CoCu5Ni4 (P-6m2), -2.25% biaxial strain in the (0001) plane by DFT (PBE) (remark: doubtful) → volume 11 Å³/atom
GeO6Si2 (C222), at 2 GPa by PET-OMAD-S (machine-learned potential) → volume 14 Å³/atom
HgPSe2 (R-3m), at 1.5 GPa by DFT (PBE) → volume 22 Å³/atom
Mg3Zn3TeS2Se3 (P31m) by DFT (LDA) → hole mass (harmonic mean over directions) 0.369 m_e
AlB3N2P2 (R3m), at 6 GPa by DFT (PBEsol) → volume 10 Å³/atom
AlNbO4 (Cmmm), +2% uniaxial strain along [001] by GW (G0W0@PBE) → theoretical smallest direct gap 3.126 eV
Ca2BiTaO6 (I4/m), at 5 GPa by DFT (PBE) → change in volume -3.584 %
LuSi (Cmcm) by optB88-vdW (remark: doubtful: it includes the strain energy of another functional's geometry) → formation energy -0.8 eV/atom
cubic Na3SbSe4 (I-43m) by DFT (r2SCAN) → theoretical band gap 1.4 eV
AgLiTa2O6 (Cmmm), at 6 GPa by HSE06@PBE → theoretical band gap 3.3 eV
In3PSb2 (I-4m2) by DFT (r2SCAN) (remark: doubtful: it includes the strain energy of another functional's geometry) → formation energy -0.2 eV/atom
Al4As2Ga3N5 (R3m) by DFT (PBEsol) → formation energy -0.8 eV/atom
AsGa2P (Ima2) by DFT (LDA) → energy relative to the P-4m2 order 0.759 meV/atom
BiSbSnTe4, 2D sheet, +2% uniaxial strain in its plane, at right angles to a shortest lattice vector by DFT (PBE) → mean distance to the nearest neighbour 3.108 Å, height between the outermost atoms 11.14 Å, shortest distance from Bi to its first shell of neighbours 3.077 Å, longest distance from Bi to its first shell of neighbours 3.301 Å, transverse strain in the plane -0.443 %
Nb6PdPt (P4/mmm), -0.5% biaxial strain in the (110) plane by DFT (PBE) → strain normal to the (110) plane 0.534 %
TiMo (Cmmm), +1% uniaxial strain along [010] by PW91+SOC → density of states within about 0.2 eV of the Fermi level 1.183 states/eV per atom, mean Fermi velocity 4.417 10⁵ m/s
chalcopyrite MgSnAs2 (I-42d) by PET-OMat-S (machine-learned potential) (remark: without LO-TO splitting) → highest zone-center phonon 273 cm-1
Ag4InY (F-43m), -1.5% biaxial strain in the (001) plane by DFT (LDA) → theoretical band gap 0.0 eV
1T-HfS2 (P-3m1) by optB88-vdW → elastic constant C33 46.64 GPa, elastic constant C44 12.65 GPa, Poisson's ratio (Hill average) 0.223
S6SnTi2 (P-3m1) by rev-vdW-DF2 → formation energy -1.1 eV/atom
F3La (Pnma), -1% uniaxial strain along [100] by DFT (PBE) (remark: doubtful) → hole mass (harmonic mean over directions) 7.432 m_e
PdPt2Si (Pmc21) by DFT (PBE) (remark: doubtful: the cell's symmetry or starting geometry may have kept it from a lower structure) → density of states within about 0.2 eV of the Fermi level 0.414 states/eV per atom
FeNaO4Ta (P4322) by PBE+U → volume 13 Å³/atom
tetragonal AgInS2, -1% biaxial strain in the (110) plane by DFT (PBEsol) → theoretical smallest direct gap 0.263 eV [lab value: unstrained AgInS2 (chalcopyrite, I-42d): band gap = 1.9 eV (direct, at unspecified low temperature, electroreflectance)]
MoN2Zr (P-3m1), +3% biaxial strain in the (11-20) plane by DFT (PBEsol) → volume 11 Å³/atom
PtCu6 (R-3m), at 5 GPa by MEAM (force field) → volume 12 Å³/atom
InGaNAs (R3m) by PET-MAD-S 1.6 (machine-learned potential) → bulk modulus 89 GPa
GaK3Se3 (P21/c), -4.5% biaxial strain in the (010) plane by DFT (PBE) → hole mass (harmonic mean over directions) 2.412 m_e, energy relative to the unstrained cell 14.47 meV/atom, mean in-plane stress, positive in tension -1.514 GPa
MgCd4Te5 (I-4m2) by DFT (PBEsol) → theoretical band gap 0.9 eV
HfTi5C2N2 (C2) by MACE-MPA-0 (machine-learned potential) → bulk modulus 204 GPa
MoNb (Cmmm), -2% biaxial strain in the (001) plane by DFT (PBE) → density of states within about 0.2 eV of the Fermi level 0.624 states/eV per atom, mean Fermi velocity 7.580 10⁵ m/s, energy relative to the unstrained cell 13.27 meV/atom, mean in-plane stress, positive in tension -6.412 GPa
B4CoFe3 (Imm2), +1% uniaxial strain along [100] by DFT (PBEsol) → density of states within about 0.2 eV of the Fermi level 0.586 states/eV per atom, spin polarisation near the Fermi level -55.79 %, largest spin moment on one atom 1.612 μB